First-principles data

r2SCAN+rVV10 run on a-Te50S45Si5 (remark: a learned potential made the glass) finished: mean Born charge (S) = -1.27 e, mean Born charge (Si) = 2.86 e, mean Born charge (Te) = 0.87 e
DFT (r2SCAN) run on a-Al28.57Mg14.29O57.14, Sb-on-Al substitution (SbAl), average over sites (remark: the same calculation in HSE06 failed its lab check; a learned potential made the glass) finished: transition level above valence band (+2/+1) = 1.75 eV, transition level above valence band (+1/0) = 1.09 eV, transition level above valence band (0/-1) = 4.00 eV, transition level above valence band (+2/0) = 1.42 eV
r2SCAN+rVV10 run on a-In2O3-Ga2O3-SiO2 (molar ratio 51.8:30:18.2) (remark: a learned potential made the glass) finished: Cahill-Pohl minimum thermal conductivity at 300 K = 0.93 W/(m K), Cahill-Pohl minimum thermal conductivity at high temperature = 1.0 W/(m K), longitudinal speed of sound = 4.99 km/s, transverse speed of sound = 2.60 km/s
r2SCAN+rVV10 run on a-Hf0.51Zr0.29Lu0.12Si0.08O1.2N0.49 (remark: a learned potential made the glass) finished: harmonic heat capacity (500 K) = 0.357 J/(g K), harmonic heat capacity (600 K) = 0.370 J/(g K)
r2SCAN+rVV10 run on a-La2O3-ZrO2-HfO2 (molar ratio 33.3:53.3:13.3) (remark: a learned potential made the glass) finished: mean Born charge (Hf) = 4.76 e, mean Born charge (La) = 4.20 e, mean Born charge (O) = -2.62 e, mean Born charge (Zr) = 5.02 e
DFT (r2SCAN) run on a-Mg₂₄.₇Si₁₆.₆Ti₃.₆O₃₅.₃N₁₉.₈ (remark: a learned potential made the glass) finished: formation energy = -2.227 eV/atom
hybrid DFT (HSE06) run on a-Al25Hf12.5O62.5, Nb-on-Al substitution (NbAl), average over sites (remark: this method missed its lab check; a learned potential made the glass) finished: vertical level above valence band (charge +2 to +1) = 4.47 eV, vertical level below conduction band (charge +2 to +1) = 1.26 eV, vertical level above valence band (charge +1 to +2) = 1.97 eV, vertical level below conduction band (charge +1 to +2) = 3.77 eV, vertical level above valence band (charge +1 to 0) = 5.49 eV, vertical level below conduction band (charge +1 to 0) = 0.24 eV
r2SCAN+rVV10 run on a-Ta2O5-HfO2 (molar ratio 37.9:62.1) (remark: a learned potential made the glass) finished: electronic dielectric constant = 4.25, static dielectric constant = 19.3